## Ga3MnSc3Ge2 in P-62m
r2SCAN results
electronic density of states at the Fermi level N(E_F): 0.52 per eV per atom

## Zr6Sb2N in C2/m
r2SCAN results
electronic density of states at the Fermi level N(E_F): 0.53 per eV per atom